{"formula": "bare TiN(100) vs. amorphous SiO2 (4.1 OH nm⁻²)", "case": "initial uptake of bis(cyclopentadienyl)dihydridomolybdenum with no inhibitor, under 10 Pa of precursor", "xc": "transition-state theory on r2SCAN+rVV10 (no better than guessing on published processes)", "remark": "this method missed its lab check on sticking probabilities; first steps on ideal surfaces, not a film's selectivity; one patch of a glass that a learned potential made; the slab has a lower form; this approach missed its lab check on selectivity; uptake on SiO2 may be too high; uptake on TiN(100) may be too high", "log10 of the uptake rate on TiN(100) over that on SiO2 (350 °C)": 6.4}